According to PBEsol, tetragonal Ni2TiSi3(1 0 1) surface in I4/mmm (3.7 Å thick film) has a surface formation energy of 2.1 J/m2. According to HISS, hexagonal SnTi4N2O(11-20) surface in P-6m2 (6.1 Å thick film) (remark: doubtful: it includes the strain energy of another functional's geometry) has a surface formation energy of 1.9 J/m2. According to rev-vdW-DF2, monoclinic Ag2Ca3Ba2(1 1 0) surface in C2/m (4.2 Å thick film) (remark: doubtful: it includes the strain energy of another functional's geometry) has a surface formation energy of 0.6 J/m2. At the TM level, tetragonal Cu3Pd(1 0 0) surface in I4/mmm (9.2 Å thick film) (remark: doubtful: it includes the strain energy of another functional's geometry) shows a surface formation energy of 2.1 J/m2.